Compound	Symmetry	Functional	net magnetic moment μ [μB per atom]
Ti5Ga2Si2	Cmce	r2SCAN	0.0
Sc₆Fe₂Ag	Immm	r2SCAN	0.1
PuBrF₆	C2/m	r2SCAN+rVV10	0.0
SrLa₂As₂	P4/mbm	r2SCAN+rVV10	0.0
V2P5O16	P2/c	r2SCAN+U	0.1
Mn₂NiCuSb₂	R3m	r2SCAN	1.5
Li4FePo3O12	P2	r2SCAN	0.0
La₅Zn₃	I4/mcm	r2SCAN	0.0